DFT results

With PET-MAD-S 1.6 (machine-learned potential), we obtain for orthorhombic HfNbMo2C4 in #65 a ΔEf of -0.40 eV atom⁻¹.

With DFT-LDA, we obtain for trigonal In2Al2NSb3 in #156 a ΔEf of 0.09 eV atom⁻¹.

Calculations on rhombohedral Sr2PtRh3 in #166 with rev-vdW-DF2 yield a ΔEf of -0.45 eV atom⁻¹.

Calculations on orthorhombic La4Cu3Ge in #25 with MACE-MPA-0 (machine-learned potential) yield a ΔEf of -0.34 eV atom⁻¹.

Calculations on orthorhombic ordered CaCdSi0.5Ge0.5 in #74 with BEEF-vdW (remark: doubtful: it includes the strain energy of another functional's geometry) yield a ΔEf of -0.34 eV atom⁻¹.

Calculations on CaLa2GeN in P4/mmm with GGA-PBEsol yield a ΔEf of -0.96 eV atom⁻¹.

Calculations on hexagonal BaNiS3 in #194 with GGA-PBEsol yield a ΔEf of -1.00 eV atom⁻¹.

Calculations on tetragonal Ti2W in #139 with HSE yield a ΔEf of 0.11 eV atom⁻¹.

With PET-OMAD-S (machine-learned potential), we obtain for CdHgZn2Se4 in P3m1 a ΔEf of -0.50 eV atom⁻¹.

With MACE-MPA-0 (machine-learned potential), we obtain for La2InGaO6 in R-3 a ΔEf of -2.73 eV atom⁻¹.

Calculations on Li2BaCaBi2 in P-3m1 with GGA-PBEsol yield a ΔEf of -0.87 eV atom⁻¹.

With GGA-PBEsol, we obtain for rhombohedral InB3As2Sb2 in #160 a ΔEf of 0.30 eV atom⁻¹.

With optB88-vdW, we obtain for monoclinic CdSbP in #5 (remark: doubtful: it includes the strain energy of another functional's geometry) a ΔEf of 0.00 eV atom⁻¹.

Calculations on Li2CdGeBr6 in R3 with optB88-vdW yield a ΔEf of -1.35 eV atom⁻¹.

Calculations on monoclinic ordered Ga2Se1.5S0.5Te in #8 with r²SCAN yield a ΔEf of -0.64 eV atom⁻¹.

With optPBE-vdW, we obtain for tetragonal Ba4AgZn in #123 a ΔEf of -0.21 eV atom⁻¹.

With r2SCAN+SOC, we obtain for tetragonal LaCuAu2 in #139 a ΔEf of -0.45 eV atom⁻¹.

With PET-OMat-S (machine-learned potential), we obtain for monoclinic ordered CdSe0.5S0.5 in #12 a ΔEf of -0.49 eV atom⁻¹.

With DFT-LDA, we obtain for rhombohedral Cd6ZnSe3Te4 in #160 (remark: doubtful: it includes the strain energy of another functional's geometry) a ΔEf of -0.42 eV atom⁻¹.

With HSE, we obtain for orthorhombic Sr2Fe3O5 in #65 a ΔEf of -2.04 eV atom⁻¹.

With HSE, we obtain for tetragonal Ir5Rh3 in #123 a ΔEf of -0.01 eV atom⁻¹.

Calculations on SnSi6C7 in R3m with rVV10 (remark: doubtful: it includes the strain energy of another functional's geometry) yield a ΔEf of -0.01 eV atom⁻¹.

Calculations on Mg2Be4SeS5 in P1 with GGA-PBEsol yield a ΔEf of -1.12 eV atom⁻¹.

In experiments on V3Ge (Pm-3n), the formation enthalpy is -141.2 kJ/mol (cubic, 298 K). With PET-OMat-S (machine-learned potential), we obtain for A15 V3Ge in Pm-3n a ΔEf of -0.33 eV atom⁻¹.